Simulation summary

S at the Σ5 (210)/[001] symmetric tilt GB in body-centred cubic W, area per solute atom of 0.90 nm² | r2SCAN meta-GGA (remark: not checked against measurements) | solute energy at the fracture surface, left in place after cleavage, relative to substitutional solution in bulk W (negative = segregates): -6.07 eV